Simulation summary

crystal, symmetry, case, functional, vacuum work function [eV]
kagome Fe₃Sn₂ (101̄1) surface, -, -, r²SCAN, 4.58
LuNi₄As₂ (201) surface, "P4₂/mnm, no. 136", nonmagnetic calculation, r²SCAN, 4.32
Y₂Ir₂Ge (103) surface, "Immm, no. 71", -, r²SCAN, 3.46
Cr₂TiS₄ (201̄) surface, "C2/m, no. 12", -, r²SCAN, 4.66
Ho₄InSe₂ (131) surface, "Cmcm, no. 63", -, r2SCAN+rVV10, 3.43
Li₂Nd₃In₄ (401̄) surface, "C2/m, no. 12", -, r²SCAN, 3.45
L12 Cu₃Au (111) surface, -, -, r²SCAN, 4.89
Ti₂Mn₃Si (101̄0) surface, "P6₃/mmc, no. 194", -, r²SCAN, 4.40
TiGe, Pnma, (210) surface, r²SCAN, 4.35
FeTi₄S₈ (312̄) surface, "C2/m, no. 12", -, r²SCAN, 5.12
Ti₅NbC₅ (010) surface, "C2/m, no. 12", -, r²SCAN, 3.87
PrNiHg, Cmcm, "(170) surface, no spin", r²SCAN, 3.49